Simulation summary

Compound & Space group & System & Theory & Remark & Work function φ [eV] \\
\hline
(100) Sr$_{2}$CuFeO$_{3}$S surface & P4/nmm, #129 & 3.8 Å film & PBEsol+SOC & - & 3.78 \\
Zr3C2O & C2/m & (010) surface, 4.9 Å film & DFT (PBEsol) & - & 3.01 \\
MnFe2Al3 & P4/mmm & (101) surface, 8.1 Å film & DFT (PBEsol) & - & 4.23 \\
cerium nickel silicide CeNi$_{2}$Si$_{2}$ & I4/mmm, #139 & (100) surface plane, 8.0 Å film & r2SCAN meta-GGA & doubtful & 3.87 \\
SrCu$_{3}$ intermetallic & - & slab cut parallel to the (11$\bar{2}$0) plane, about 10 Å thick & DFT (PBEsol) & - & 3.40 \\
AgCu$_{5}$ intermetallic & Amm2, #38 & (010) surface plane, 3.9 Å film & HSE06 hybrid DFT & - & 4.30 \\
MnFe$_{4}$ intermetallic & R$\bar{3}$m, #166 & (0001) surface plane, 8.0 Å film & HSE06 hybrid DFT & doubtful & 3.89 \\
hafnium chromium nitride Hf$_{3}$Cr$_{2}$N$_{5}$ & I4/mmm, #139 & (110) surface plane, 8.8 Å film & DFT (PBEsol) & - & 2.90 \\
CaAu$_{2}$Zn$_{5}$ intermetallic & Immm, #71 & (010) surface plane, 11.1 Å film & HSE06 hybrid DFT & - & 3.81 \\
Ti$_{5}$Co intermetallic & P6$_{3}$/mmc, #194 & (10$\bar{1}$0) surface plane, 14.1 Å film & BEEF-vdW & - & 3.93 \\
neptunium telluride NpTe & Fm$\bar{3}$m, #225 & (110) surface plane, 10.8 Å film & DFT (PBEsol) & - & 3.12 \\
RhIr2Te6 & C2/m & (100) surface, 10.0 Å film & DFT (PBEsol) & - & 4.74 \\
Y$_{3}$NbRu$_{4}$ intermetallic & P4/mmm, #123 & (110) surface plane, 9.3 Å film & HISS & - & 3.70 \\
Ge3C2 & Imm2 & (110) surface, 4.9 Å film & r2SCAN meta-GGA & - & 4.67 \\
titanium vanadium germanide Ti$_{4}$VGe$_{3}$ & I4/mcm, #140 & (101) surface plane, 6.6 Å film & DFT-LDA & - & 3.90 \\
Ir$_{3}$Pt intermetallic & I4/mmm, #139 & (100) surface plane, 5.8 Å film & HSE06 hybrid DFT & - & 5.63 \\